{"formula": "CoPtSi2", "sg": "Pmn21", "xc": "r2SCAN", "unit-cell edge length a [Å]": 3.427, "unit-cell parameter b [Å]": 5.261, "unit cell dimension c [Å]": 5.907, "D_calc [g/cm³]": 9.672, "mean nearest-neighbour distance [Å]": 2.321}